Calculated properties

At the LAK level, Mg₂Zn₂Se₃Te [Cm, #8] (remark: doubtful: it includes the strain energy of another functional's geometry) shows a mixing energy relative to Zn₄Se₃Te and Mg₄Se₃Te in the Cm structure of 33.01 meV atom⁻¹.